Calculated properties

Within LAK on r2SCAN geometries, an O atom (bonded to 2 In and 1 Ga; 3.89 Å from the defect) at an O vacancy (charge 0; the missing O was bonded to 1 In and 2 Ga; nearest metals Ga at 1.5 Å, Ga at 1.6 Å, In at 2.7 Å, Zn at 3.3 Å and In at 3.5 Å) in amorphous In-Ga-Zn oxide (In:Ga:Zn = 1:3:2) (remark: such values missed their lab check; a learned potential made the glass) is found to have an electric quadrupole coupling constant C_Q of the O-17 nucleus of 5.29 MHz.

the bcc molybdenum (001) junction containing 28.5 oxygen atoms per square nanometre at the interface (sequence from the lowest layer up, close-packed atomic rows parallel to each other) was studied in DFT-PBEsol (remark: the same calculation in r2SCAN missed its lab check; an idealized interface; a lower structure may exist), where its work of separation for the easiest cleavage plane equals 1.49 J m-2.

An Al antisite on the Ti site in Al3Ti [I4/mmm, no. 139] (D0₂₂ phase) was studied in LAK + defect scattering theory (remark: not checked against measurements), where its average residual resistivity per at.% over crystal directions, dilute limit equals 28.1 μΩ cm per at.%.

Within DFT-r2SCAN, Pb on Si's site in beta-Si3N4 [P63/m] (in its lowest form at each charge) (remark: not checked against measurements) is found to have a defect relaxation volume for q = 0 of 15.0 Å³, a slope of the defect formation energy versus biaxial strain in the (001) plane (tensile positive) for charge state 0 of -355 meV/%, a rate of change of the formation energy with uniaxial-stress tensile strain along [100], q = 0, lowest value over orientations of -127 meV/% and a maximum ∂E_form/∂ε over orientations, uniaxial tension along [100] with lateral relaxation, charge state 0 of -73 meV/%.